LuCr2Si2 (I4/mmm) | r²SCAN | E_f -0.53 eV per atom
V3SnN (Pm-3m) | r²SCAN | E_f -0.56 eV per atom
CuAuSn (R-3m) | PET-MAD-S 1.6 (machine-learned potential) | E_f 0.02 eV per atom
MgHg2Zn2Te5 (Imm2) | r²SCAN | E_f -0.50 eV per atom
Sr2CoZnO2Se2 (P3m1) | GGA-PBEsol (remark: not the ground state) | E_f -1.63 eV per atom
MgZn3S3Te (P3m1) | GGA-PBEsol | E_f -0.74 eV per atom
Zr3Zn2In (P4/mmm) | r²SCAN+SOC | E_f -0.33 eV per atom
SnSe (P3m1) | rev-vdW-DF2 | E_f -0.40 eV per atom [observed: SnSe (Pnma): formation enthalpy -94.1 kJ/mol (298 K)]
Y2NBi (P4/nmm) | PET-MAD-S 1.6 (machine-learned potential) | E_f -1.53 eV per atom
Al4PN3 (P-43m) | HSE (remark: doubtful: it includes the strain energy of another functional's geometry) | E_f -1.00 eV per atom
Nb5Pt (C2/m) | r²SCAN | E_f -0.28 eV per atom
AuCuInGaTe4 (I-4) | GGA-PBEsol | E_f -0.20 eV per atom
GaIn2BAs4 (P3m1) | HSE | E_f -0.05 eV per atom
Ba3In4O9 (R-3) | rVV10 (remark: doubtful: it includes the strain energy of another functional's geometry) | E_f -2.15 eV per atom
La3Ni2Au2 (C2/m) | r²SCAN-L (remark: doubtful: it includes the strain energy of another functional's geometry) | E_f -0.63 eV per atom
LiNaNb2O6 (Pmm2) | SevenNet-l3i5 (machine-learned potential) | E_f -2.42 eV per atom
BeZnCd4S6 (Cm) | HSE | E_f -0.87 eV per atom
Sr4Ir4AlGaSi2 (I4mm) | HSE | E_f -0.74 eV per atom
Al4N2PAs (P3m1) | WC (remark: doubtful: it includes the strain energy of another functional's geometry) | E_f -0.63 eV per atom
Cd2SiS4 (I-42m) | DFT-LDA | E_f -0.72 eV per atom
Zr2NbN3 (Immm) | SOGGA | E_f -1.72 eV per atom
KTlIn2Cl4 (P2/m) | SevenNet-0 (machine-learned potential) | E_f -1.23 eV per atom
Pd2Te2SeS (Pm) | HSE (remark: doubtful: it includes the strain energy of another functional's geometry) | E_f -0.31 eV per atom
NaTaF6 (Fm-3m) | SCAN | E_f -3.43 eV per atom